Calculations on tetragonal ScCaSb (I4/mmm) with r²SCAN yield a ΔEf of -1.00 eV per atom.
With r²SCAN, we obtain for NiIrSi (Pnma) a ΔEf of -0.54 eV per atom.
With r²SCAN+rVV10, we obtain for Ag2SnTeSe2 (Cmc21) a ΔEf of -0.20 eV per atom.
With r²SCAN, we obtain for rock salt CaTe (Fm-3m) a ΔEf of -1.92 eV per atom. In the lab, it shows a formation enthalpy of -63 kcal/mol.
Calculations on orthorhombic MgLi2Br4 (Cmmm) with r²SCAN+rVV10 yield a ΔEf of -1.73 eV per atom.
With HSE06+D3, we obtain for POBr2F (Pnma) a ΔEf of -1.38 eV per atom.
With r²SCAN, we obtain for trigonal InRu3V2 (P-3m1) a ΔEf of -0.23 eV per atom.
With r²SCAN+rVV10, we obtain for 3R-InCuO2 a ΔEf of -1.36 eV per atom.
Calculations on ScVO3 (Pnma) with r²SCAN+U+rVV10 yield a ΔEf of -3.21 eV per atom.
Calculations on BiGeTe3 (R-3) with r²SCAN+D4 yield a ΔEf of -0.20 eV per atom.
Calculations on triclinic TaLi7O6 (P1) with r²SCAN yield a ΔEf of -2.40 eV per atom.
Calculations on orthorhombic HgRhLa (Cmcm) with r²SCAN yield a ΔEf of -0.69 eV per atom.
Calculations on Mn2ZnN (Cmcm) (no spin) with r²SCAN yield a ΔEf of 0.17 eV per atom.
With r²SCAN, we obtain for MnCoB (Fmmm) a ΔEf of -0.22 eV per atom.
With r²SCAN, we obtain for monoclinic Al7ScN8 (Cm) a ΔEf of -1.61 eV per atom.
Calculations on orthorhombic CuFe5Hf6 (Immm) with r²SCAN yield a ΔEf of -0.12 eV per atom.
With r²SCAN+U, we obtain for Cu2NiO3 (Pmmn) a ΔEf of -0.92 eV per atom.
With vdW-DF-cx, we obtain for monoclinic SbTeSe3 (P21/m) a ΔEf of -0.04 eV per atom.
With r²SCAN, we obtain for tetragonal PdNi4 (I4/mmm) a ΔEf of 0.04 eV per atom.
With LAK, we obtain for trigonal Be2CaP2 (P-3m1) a ΔEf of -0.81 eV per atom.
With r²SCAN, we obtain for tetragonal AlW2 (I4/mmm) a ΔEf of 0.01 eV per atom.
Calculations on orthorhombic Rh2Co (Immm) with r²SCAN yield a ΔEf of 0.06 eV per atom.
With r²SCAN+rVV10, we obtain for cubic Cs2Te (Fm-3m) a ΔEf of -1.24 eV per atom. In the lab, Cs2Te (Pnma) shows a formation enthalpy of -361.42 kJ/mol, or -1.2486 eV/atom (solution calorimetry).
Calculations on tetragonal Sc2La2SrO7 (I4/mmm) with HSE06 yield a ΔEf of -3.48 eV per atom.
Calculations on orthorhombic GaY2As (Cmcm) with GGA-PBEsol yield a ΔEf of -1.14 eV per atom.
Calculations on bcc Fe (Im-3m) with r²SCAN yield a ΔEf of 0.00 eV per atom.
With r²SCAN+rVV10, we obtain for orthorhombic La4AsTe3 (Cmmm) a ΔEf of -1.87 eV per atom.
Calculations on orthorhombic NiHf3P2 (Pnma) with r²SCAN yield a ΔEf of -1.13 eV per atom.
Calculations on hexagonal AgSrP (P63/mmc) with r²SCAN+rVV10 yield a ΔEf of -0.89 eV per atom.
Calculations on tetragonal BeOs3Ti4 (P4/mmm) with r²SCAN yield a ΔEf of -0.66 eV per atom.
Calculations on monoclinic NiMnSi2 (P21) with r²SCAN yield a ΔEf of -0.38 eV per atom.
With r²SCAN, we obtain for EuGe2-type CaSi2 (P-3m1) a ΔEf of -0.41 eV per atom. As measured, CaSi2 (C12, R-3m) has a formation enthalpy of -151 kJ/mol (298 K).